Calculated properties

[DFT-r2SCAN] rhombohedral sodium lutetium sulfide (NaLuS2) (No. 166): effective mass of electrons = 0.51 m_e
[DFT-PBE] tetragonal scandium niobate (ScNbO4) (No. 115), same cell size and shape as YNbO4 (remark: doubtful): effective mass of electrons = 0.65 m_e
[DFT-PBEsol] trigonal Ga3ScAl2N6 (No. 157), biaxially strained by -0.5% in the (0001) plane: effective mass of electrons = 0.24 m_e
[PW91] HfMoO5 (Pm), -0.75% biaxial strain in the (001) plane (remark: doubtful): effective mass of electrons = 0.72 m_e
[SCAN] GaAl2N3 (P3m1), +1% biaxial strain in the (0001) plane: effective mass of electrons = 0.29 m_e
[DFT-PBEsol] monoclinic lanthanum yttrium oxide (LaYO3) (No. 12), biaxially strained by -1% in the (001) plane (remark: doubtful): effective mass of electrons = 1.29 m_e
[DFT-PBE] Mg3Cd2O5 (Immm): effective mass of electrons = 0.26 m_e
[DFT-PBEsol] tetragonal ordered Mg0.8Zn0.2O (No. 87), biaxially strained by +2% in the (001) plane: effective mass of electrons = 0.31 m_e
[DFT-PBEsol] trigonal Sc2InN3 (No. 164): effective mass of electrons = 0.51 m_e
[AM05] HfZr2O6 (C2): effective mass of electrons = 0.64 m_e
[DFT-PBE] monoclinic PbCdS2 (No. 8): effective mass of electrons = 0.66 m_e
[DFT-PBE] Na2TeO4 (Fddd): effective mass of electrons = 0.52 m_e